DFT results

Calculations on B2InNb4P in P-6m2, hexagonal with r2SCAN yield an unscreened Drude ħω_p of 2.12 eV, a minimum Drude plasma frequency over polarization directions of 2.03 eV, an energy of the lowest-lying plasmon of 19.45 eV, a solar absorptance α_s (opaque) of 48 %, a daylight transmission at 10 nm thickness of 22 % and a hyperbolic bandwidth of 0.00 eV. With r2SCAN, we obtain for Ti6CoIr5 in Cmmm a nearest-neighbour Ti–Ir distance of 2.63 Å and a nearest-neighbour Ti–Co distance of 2.65 Å. Calculations on ordered BaMg0.5Zn1.5Ga2 in P-4m2, tetragonal with r2SCAN yield an ε_2^inter(3 eV) of 12 and an ε_2^inter(5 eV) of 5.1. Calculations on ScMnCoGe2 (scandium manganese cobalt germanide) in I-4m2, tetragonal with r2SCAN yield a net magnetization of 0.80 Bohr magnetons per atom. Calculations on TlPuV2O8 (thallium plutonium vanadium oxide) in C2/m, monoclinic with r²SCAN+U yield a net magnetization of 0.16 T. Calculations on RbKCrO3 (rubidium potassium chromium oxide) in P-1, triclinic with HSE06 yield a computed band gap of 3.38 eV. With r2SCAN, we obtain for BaK4O9Si3 in Ama2, orthorhombic an electron effective mass along [010] of 0.48 m₀, an electron effective mass along a of 0.49 m₀ and an effective mass of electrons along the crystallographic c axis of 0.50 m₀. Calculations on MgHg2Se3 in Imm2 with r²SCAN+rVV10 yield an incompressibility of 52 GPa.